Within HSE06 hybrid DFT, a defect pair of a H interstitial defect and substitutional Ge in Si (silicon) (charge 0, spin 1/2, about C3v symmetry, nucleus: Si with 4 Si at 2.33 to 2.36 Å, 3.52 Å from the atom with the most spin, mean of 3 alike) (remark: this charge is never the stable one; probably depends on the cell's size; rough, as it's sensitive to the k-mesh; the isotropic part lacks core polarization) is found to have an isotropic part of the ²⁹Si hyperfine tensor of -9.65 MHz and an axial spin-dipolar term b of the ²⁹Si A-tensor (A∥ = a_iso + 2b) of 0.61 MHz.